Within r2SCAN meta-GGA, Mn impurity at the Σ9 (114)[1-10] symmetric tilt grain boundary in face-centered cubic Ir (on an Ir site at a distance of 2.7 Å from the grain boundary plane, 1 solute atom per 1.25 nm² of boundary) (remark: this method missed its lab check) is found to have an E_seg relative to a substitutional site in bulk Ir (negative if bound) of -0.09 eV.

Within r2SCAN meta-GGA, F at the Ir(111)/TiN(111) coincidence interface with N-terminated TiN (solute on the most open Ir site, one per 1.02 nm², 16:13 cell match, 13.9° rotation, TiN strain 0.8% and 0.8%) (remark: not checked against measurements; an idealized interface, with no sites tried inside the TiN; the solute relaxes over 1 Å off that site) is found to have an E_seg relative to a substitutional site in bulk Ir (negative if bound) of -2.09 eV.

Ru at the coincidence interface of Ir(111) with O-terminated α-quartz SiO2(0001) (substituting on the most compressed Ir site, one solute atom per 0.83 nm², matched at 13:4 surface cells, rotated by 13.9°, SiO2 strained by -0.4% and -0.4%) was studied in r2SCAN meta-GGA (remark: not checked against measurements; an idealized interface, with no sites tried inside the SiO2; the partner has distorted), where its E_seg relative to a substitutional site in bulk Ir (negative if bound) equals 0.02 eV.

Within RPBE, the F impurity at a coherent Ir(111)–Ru(0001) interface (solute coverage 1 atom per 0.77 nm², 1:1 coincidence cell, 0° rotation, Ru strained 0.5% and 0.5%) (remark: not checked against measurements; an idealized interface, with no sites tried inside the Ru) is found to have a solute segregation energy to the lowest-energy site from a substitutional site in bulk Ir (negative if bound) of -0.30 eV.

Within RPBE+D4, Si at the coincidence interface of Ir(111) with two sheets of graphene (one solute atom per 0.83 nm², matched at 13:16 surface cells, rotated by 13.9°, graphene strained by -0.5% and -0.5%) (remark: not checked against measurements; an idealized interface, with no sites tried inside the graphene) is found to have a solute segregation energy to the lowest-energy site from a substitutional site in bulk Ir (negative if bound) of -0.84 eV.